First-principles data

Formula, Space group, Functional, Average volume per atom [Å3/atom]
TiUCsSe₅, Pmma, r2SCAN+rVV10, 27
C₁₇H₁₂Br₂S₅, P1̄, r2SCAN+rVV10, 13